First-principles data

[PET-OMAD-S (machine-learned potential)] WHf2Si2C5 (R3m): lowest optical phonon at the zone centre (negative if imaginary) = 35.68 cm⁻¹